First-principles data

Compound & Space group & System & Functional & Remark & ΔE$_f$ [eV] \\
\hline
Cd$_2$STe & R3m & point defect $\mathrm{Te_{S}}^{0}$ (site 1 of 2), 32-atom supercell, referenced to the pure elements & PET-MAD-S 1.6 (machine-learned potential) & - & 0.4 \\
Sc3InN4 & I4/mmm & neutral Sc vacancy (site 1 of 2), 32-atom cell, from the pure elements & SevenNet-0 (machine-learned potential) & - & 7.5 \\
δ′-dititanium nitride & - & point defect $\mathrm{O_{i}}^{0}$, titanium-rich, 30 atoms/cell & GGA-PBEsol & - & -5.0 \\
hcp rhenium & - & point defect $\mathrm{V_{Re}}^{0}$, 36-atom supercell, referenced to the pure elements & TPSS & doubtful: it includes the strain energy of another functional's geometry & 4.1 \\
PbTiO$_2$S & P4mm & point defect $\mathrm{V_{S}}^{0}$, 30-atom supercell, referenced to the pure elements & SevenNet-0 (machine-learned potential) & - & 2.0 \\
W$_4$S$_7$Te & P3m1 & point defect $\mathrm{V_{W}}^{0}$ (site 3 of 4), 36-atom supercell, referenced to the pure elements & PBE+D3(BJ) & - & 6.0 \\
GeBiSbS4 & R3m & neutral Bi-on-Ge antisite, 28-atom cell, from the pure elements & rev-vdW-DF2 & - & 0.0 \\
Sn$_5$GeSi$_4$ & Cm & point defect $\mathrm{Li_{i}}^{0}$, 30-atom supercell, referenced to the pure elements & r²SCAN & doubtful: it includes the strain energy of another functional's geometry & 0.1 \\
BaSrCl$_4$ & P4/mmm & point defect $\mathrm{V_{Ba}}^{0}$, 24-atom supercell, referenced to the pure elements & GGA-PBEsol & - & 10.3 \\
Sr$_3$GaP$_3$ & Cmce & point defect $\mathrm{V_{Sr}}^{0}$ (8-fold site), 28-atom supercell, referenced to the pure elements & PET-OMat-S+D3(BJ) (machine-learned potential) & - & 4.3 \\
TiSi$_2$O$_6$ & C222 & point defect $\mathrm{V_{Si}}^{0}$, 36-atom supercell, referenced to the pure elements & SevenNet-0 (machine-learned potential) & - & 13.4 \\
tetragonal germania & - & point defect $\mathrm{V_{O}}^{0}$, -2% biaxial (001) strain, 24-atom supercell, Ge-rich conditions & SCAN & doubtful: it includes the strain energy of another functional's geometry & 2.4 \\